## CaMnTc2O6 [R3]
hybrid DFT (HSE06) results
net magnetic moment μ: 0.1 μB/atom

## NiFe2O4 (nickel ferrite) [P-1]
r2SCAN+U results
density: 5.35 g/cm³
observed: NiFe2O4 (spinel, Fd-3m): density = 5.24 g/cm³ (X-ray density)

## Mn2FeCl6 [P-31m]
r2SCAN+U results
remark: the magnetic order is undecided
largest site-resolved magnetic moment: 4.50 μB
saturation magnetic polarisation Js: 0.76 T
energy by which FM order is favored over the best competing order: 0.0 meV per magnetic atom

## RbLuMnTe3 [Cmcm]
r2SCAN+rVV10 results
density: 5.80 g/cm³
E_hull (compound itself excluded from the hull): -17 meV atom⁻¹
cohesive energy of the solid: 3.98 eV per atom

## Ba2AgWO6 [C2/m]
DFT (r2SCAN) results
ΔEf: -2.4 eV per atom

## LuNi [Pnma]
DFT (r2SCAN) results
net magnetic moment μ: 0.0 μB/atom

## In4SnTeSe4 [R3m]
hybrid DFT (HSE06) results
calculated E_gap: 0.7 eV

## MnFeP4 [P2/m]
DFT-PBE results
ΔEf: -0.5 eV per atom

## Sc2RhAgBi2 [P-4m2]
r2SCAN+rVV10 results
calculated E_gap: 0.1 eV

## Na2EuScO4 [R-3m]
DFT (r2SCAN) results
ΔEf: -2.8 eV per atom

## NaLiEr2Te4 [R-3m]
optB86b-vdW results
mean atomic volume: 29 A^3/atom

## SrCd2I6 [P-31m]
hybrid DFT (HSE06) results
calculated E_gap: 3.6 eV